| crystal | system | functional | remark | result |
|---|---|---|---|---|
| amorphous In2O3 | In atom (bonded to 6 O; 3.41 Å from the defect) at an O vacancy holding one H (charge +1; as H on metal; the missing O was bonded to 4 In; nearest metals In at 2.0 Å, In at 2.4 Å, In at 2.5 Å, In at 2.6 Å and In at 3.4 Å) | HSE06 on r²SCAN geometries | such values missed their lab check, which had only other elements; a learned potential made the glass | ¹¹⁵In C_Q 131 MHz |
| A-lanthanum sesquioxide | La-site Hf complexed with a vacancy on the O sublattice, charge -3, spin 1, on the O site with 4 La at a mean 2.39 Å, about Cs symmetry, nucleus: La with 7 O at 2.39 to 2.82 Å, 6.58 Å from the atom with the most spin | PBEsol on HSE06 geometries | the ground state is unsure | spin-up minus spin-down electron count in the atom's Voronoi cell -0.002 electrons |
| initially bare Cu(100), after adsorbing 3.9 F per nm² | 1.01 nm² cell | r²SCAN+rVV10 | from a provisional projection | ICOHP(F-Cu), mean for added F bonded to 2 Cu -1.55 eV; avg. F-Cu bond order from ICOBI, added F on 2 Cu 0.16 |
| gaseous aminotrimethylsilane (SiMe3(NH2)) | N atom (bonded to 2 H and Si), isolated gas-phase molecule | all-electron r²SCAN ΔSCF on r²SCAN+rVV10 geometries | - | N 1s binding energy shift relative to N bonded to 3 H in gas-phase NH3 -1.46 eV |